DFT results

DFT-LDA run on beta-molybdenum diboride (R-3m), zinc at the molybdenum position, substituted fraction x = 1/8 (remark: doubtful: it includes the strain energy of another functional's geometry) finished: ΔE_sub = 3.0 eV
hybrid DFT (HSE06) run on Si11C (P3m1), Ge substituting for C, 1 in 4 (remark: doubtful: it includes the strain energy of another functional's geometry) finished: ΔE_sub = -2.7 eV
DFT (PBEsol) run on Ba3Fe2ZnO9 (P-3m1), K substituting for Ba (site 1 of 2), 1 in 6 (remark: doubtful: two programs disagree under PBEsol) finished: ΔE_sub = 4.5 eV
hybrid DFT (HSE06) run on cubic AlPtNb6 (Pm-3), gallium at the aluminum position, substituted fraction x = 1/4 finished: ΔE_sub = 0.0 eV
mBEEF run on NiAs-type CuSn, rhenium at the tin position, substituted fraction x = 1/16 (remark: doubtful: it includes the strain energy of another functional's geometry) finished: ΔE_sub = 3.9 eV
BEEF-vdW run on orthorhombic Pd3CaSi2 (Imm2), germanium at the silicon position (site 2 of 2), substituted fraction x = 1/12 (remark: doubtful: it includes the strain energy of another functional's geometry) finished: ΔE_sub = 0.2 eV
DFT (PBEsol) run on 2H-zinc selenide, tungsten at the zinc position, substituted fraction x = 1/18 finished: ΔE_sub = 5.1 eV
DFT (r2SCAN) run on tetragonal CoRu3Ca2B4 (P-4m2), copper at the ruthenium position (site 3 of 3), substituted fraction x = 1/12 finished: ΔE_sub = 0.4 eV
hybrid DFT (HSE06) run on monoclinic GeSiN2O (Pc), selenium at the oxygen position (next to 1 Ge and 1 Si), substituted fraction x = 1/8 (remark: doubtful: two programs disagree under PBEsol) finished: ΔE_sub = 5.1 eV
DFT (PBEsol) run on delafossite CuInO2 (R-3m), Re substituting for In, 1 in 7 finished: ΔE_sub = 2.5 eV
DFT (r2SCAN) run on cubic Pd7Ru (Fm-3m), molybdenum at the ruthenium position, substituted fraction x = 1/4 (remark: doubtful) finished: ΔE_sub = -0.8 eV
r2SCAN+D3(BJ) run on 2H-tin disulfide (P-3m1), lithium at the tin position, substituted fraction x = 1/9 finished: ΔE_sub = 2.7 eV
hybrid DFT (HSE06) run on wadsleyite-type zinc silicate, bismuth at the silicon position, substituted fraction x = 1/4 finished: ΔE_sub = 7.3 eV
PET-OMat-S (machine-learned potential) run on cubic InRh2Fe (Fm-3m), silver at the rhodium position, substituted fraction x = 1/16 finished: ΔE_sub = 1.0 eV
DFT (PBEsol) run on rhombohedral ordered In1.5Ga0.5O3 (R-3), magnesium at the gallium position (site 1 of 2), substituted fraction x = 1/4 finished: ΔE_sub = 0.5 eV
MS-PBEl run on Ti3NSe (Cmcm), Te substituting for Se, 1 in 6 (remark: doubtful: it includes the strain energy of another functional's geometry) finished: ΔE_sub = 1.3 eV